DD-PBE0 on HSE06 geometries predicts that the Ta_Zr–N_O center in monoclinic zirconium dioxide in P21/c (charge +1, spin 1/2, on the O site with 3 Zr at a mean 2.09 Å, about C1 symmetry, nucleus: Zr with 6 O at 2.03 to 2.26 Å and 1 N at 2.25 Å, 2.25 Å from the atom with the most spin) (remark: hardly checked against measurements for such a metal; this charge is never the stable one; the isotropic part lacks core polarization) has an axial ⁹¹Zr hyperfine coupling b (A∥ = a + 2b) of 0.51 MHz.